First-principles data

Compound & Space group & Method & Remark & Result \\
\hline
rhombohedral Mg$_2$Cd$_5$Se$_2$Te$_5$ & R3m, No. 160 & HSE & - & calculated band gap E$_g$ 1.30 eV \\
monoclinic AgHgInS$_3$ & Cm, No. 8 & SCAN+rVV10 & doubtful: the gap is so narrow that the bands may be crossed or inverted & calculated band gap E$_g$ 0.10 eV \\
BaAg2P4 & Fddd & GGA-PBEsol & - & Voigt–Reuss–Hill shear modulus 11.53 GPa; isotropic Young's modulus in the Voigt–Reuss–Hill (VRH) scheme 31.77 GPa; polycrystalline Poisson's ratio ν (Hill average) 0.378; aggregate compressional wave velocity V$_P$ 3.361 km s⁻¹; S-wave velocity of the polycrystalline material 1.487 km s⁻¹; Debye temperature from elastic constants 179.1 K \\
rhombohedral YScAl$_2$O$_6$ & R-3, No. 148 & GGA-PBEsol & - & E$_{form}$ -3.22 eV atom⁻¹ \\